The etch step (*Ge)2(*GeH)GeH + F2(g) → (*Ge)(*GeH)GeHF + *GeF (F2 breaking the Ge-Ge back bond) on Ge(100)(2×1) with two H atoms per dimer (one on each Ge) (cell area 1.28 nm²) was studied in HSE06-D3(BJ)//r2SCAN+rVV10 (remark: not checked against measurements), where its energy of the product state with respect to the non-interacting reactants equals -5.30 eV.
ZrO2 in the tetragonal P42/nmc structure with Be replacing 3.12% of the cations, charge-balanced by vacancies on 1.56% of the O sites (lattice-matched to the polar phase's (001) plane under +2% biaxial strain, own minimum-energy orientation, cation disorder from a single Zr31BeO63 SQS) was studied in HSE06 on r2SCAN+rVV10 geometries (remark: the same calculation in r2SCAN+rVV10 missed its lab check; the tetragonal cell is distorted, and is tetragonal only on average), where its total energy difference with respect to the Pca2_1 ferroelectric film equals -0.3 meV per formula unit.
Ni_Si at the coincidence-site interface between C54 TiSi2(001) and bilayer graphene (one solute atom every 0.59 nm², surface cells coinciding 1:4, rotation angle 0.1°, graphene strained -2.8%/-3.4%, a-shortest, c-longest axis setting) was studied in RPBE+D4 (remark: not checked against measurements; an idealized interface, with no sites tried inside the graphene), where its impurity segregation energy at the most favourable site with respect to a substitutional lattice site in bulk TiSi2 (negative = exothermic) equals -2.23 eV.
interstitial F near the interface of amorphous Al2O3 on amorphous InGaZn4O7 (5.3 Å into the amorphous Al2O3 from interface 1, bonded to 2 Al at charge +1, bonded to 1 Al at charge -1) was studied in HSE06 (remark: one site in one model; its depth differs with its charge), where its total spin magnetization in charge state -1 equals 0.00 μ_B, its d_min of the F atom (bond to Al, q = -1) equals 1.685 Å and its q_IAO(F), charge state -1 equals -0.56 e.
the isolated Fe adatom on Re(0001) at an A step (square microfacet) was studied in transition-state theory on r2SCAN+rVV10 (remark: this method missed its lab check on barriers), where its single-path hop rate of a step-attached adatom along the step foot at 25 °C equals 80 s⁻¹, its single-path hop rate of a step-attached adatom along the step foot at 100 °C equals 12000 s⁻¹, its single-path hop rate of a step-attached adatom along the step foot at 250 °C equals 3.4e+06 s⁻¹ and its single-path hop rate of a step-attached adatom along the step foot at 400 °C equals 7.9e+07 s⁻¹.
Within PBE0-D3(BJ)//ωB97X-D3(BJ), the exchange reaction VCl4(g) + Al(N(CH3)2)3(g) → V(N(CH3)2)Cl3(g) + Al(N(CH3)2)2Cl(g) (remark: not checked against measurements) is found to have a 298 K reaction enthalpy of -99.8 kJ mol⁻¹.
Within r2SCAN+rVV10, the band of the bend of OH bonded to Si (mixed with the Si-O stretch of OH bonded to Si; motion of the slab's own bonds; the higher in wavenumber of 2 such; 4 modes per cell) at the reacting site before the step O-SiMe3* + AlCl3 → O-AlCl2* + SiMe3Cl (earlier: SiMe3(NMe2) binds at O-H and loses NMe2 as HNMe2) on α-cristobalite SiO2(101) with 4.9 single silanols per nm² (1.6 nm² cell) (remark: such values missed their lab check in r2SCAN+rVV10) is found to have an ω_harm (intensity-weighted mean) of 983 cm^-1.
a vacant Si site near the boundary between Al2O3 and a Si(001) substrate (8.6 Å into the Si from interface 2, the lower (001) face of Si against Al2O3, at a site bonded to 4 Si) was studied in HSE06 (remark: one site in one model; a nearby site is lower; a lower state of another sort isn't counted; not converged with the cell's size; this method missed its lab check), where its -1/-2 trap level above the silicon valence band edge equals 0.90 eV, its CTL (-1/-2) depth below the Si CBM equals 0.22 eV, its (-1/-2) charge transition level above the VBM of amorphous Al2O3 equals 4.30 eV and its EC − Et (-1/-2, a-Al2O3) equals 1.13 eV.